intermetallic CaAu3Al2 in P6/mmm / HSE06 hybrid DFT / calculated band gap Eg 0.00 eV
intermetallic Y3Rh2Ag in P4/mmm / r2SCAN+rVV10 / atomic volume 21.0 Å³ per atom
SrMgS2O8 in R-3 / HSE06 hybrid DFT / calculated lowest direct band-gap energy E_dir 8.163 eV
Al4P3As in P3m1 / PBEsol+D3(BJ) / polycrystalline transverse sound velocity 3.881 km s⁻¹ / Debye temperature from elastic constants 471.0 K
WMo3SSe7 in P3m1, at a pressure of 1.5 GPa / GFN1-xTB (tight binding) (remark: doubtful: it relaxed to a cell whose proportions differ from the given one's by over 8%) / minimum optical phonon frequency ω_min at the Γ point (imaginary modes negative) 15.46 cm-1
SrCaI4 in Cmmm / DFT (PBEsol) / heat of formation -1.83 eV/atom
Ba3NF3 in Pm-3m / DFT (PBEsol) (remark: without LO-TO splitting) / highest phonon wavenumber at q = 0 (without LO–TO splitting) 172 cm-1
NiNbTe in P3m1 / BEEF-vdW / minimum optical phonon frequency ω_min at the Γ point (imaginary modes negative) 117.6 cm-1